First-principles data

With PBEsol, we obtain for indium gallium zinc oxide [R3m] (remark: doubtful) a ⟨ε∞⟩ of 4.627 and a n_avg (long-wavelength limit, mean over directions) of 2.151. In the lab, InGaZnO4 (phase not stated) shows an electronic permittivity of 3.6.
With PBEsol, we obtain for Ca2O8Pb3 [C2/m] (at a pressure of 5 GPa) a static dielectric constant of 11.1.
With PBEsol, we obtain for F4SSe3Zn4 [P1] a static dielectric constant of 6.5.
Calculations on MgPbSe2Te2Zn2 [Cm] (constrained to the PbZn2CdSe2Te2 lattice) with r2SCAN (remark: doubtful: this method may have relaxed the cell to another structure than the given one) yield a min. optical phonon freq. at Γ (imag. as negative) of 32.37 1/cm.